With DFT-PBEsol, we obtain for LaPdGa (space group P6̄m2, #187) a density of states within about 0.4 eV of the Fermi level of 0.781 states/eV per atom, a shear modulus (Hill average) of 15.44 GPa, a Young's modulus (Hill average) of 43.49 GPa, an elastic constant C11 of 127.3 GPa, an elastic constant C12 of 108.5 GPa and an elastic constant C13 of 63.46 GPa.
Calculations on a neutral In-site vacancy (V_In) (site 2 of 2) in In₂NAs (space group Pmc2₁, #26) (32-atom supercell) with DFT-r2SCAN yield a density of states within about 0.4 eV of the Fermi level of 0.228 states/eV per atom.
With DFT-PBEsol, we obtain for As substituting for P in Y2PTe (space group R-3m) (14.3% As) a density of states within about 0.4 eV of the Fermi level of 0.349 states/eV per atom.
Calculations on a substitutional Co impurity at the Rh site (Co_Rh) in Rh₂ZnGe (space group P4/mmm, #123) (substitution level 1/16) with DFT-PBEsol yield a density of states within about 0.4 eV of the Fermi level of 0.428 states/eV per atom.